crystal & system & theory & remark & In 1s XPS binding energy shift (initial-state approximation) referenced to the mean of all In sites in the defect-free film [eV] & initial-state In 1s core-level binding energy shift relative to the same atom in the defect-free structure [eV] \\
\hline
low-density amorphous InGaZnO$_{4}$ (5.53 g/cm³) & In atom (bonded to 6 O; 3.57 Å from the defect) at an O vacancy holding two H (charge 0; as two H on metals; the missing O was bonded to 3 In and 1 Ga; nearest metals Ga at 1.9 Å, In at 2.3 Å, In at 2.4 Å, In at 2.8 Å and In at 3.6 Å) & DFT-r2SCAN & not checked against measurements; a learned potential made the glass; includes a lasting rearrangement of the glass; with the core hole its sign may differ & -0.14 & 0.11 \\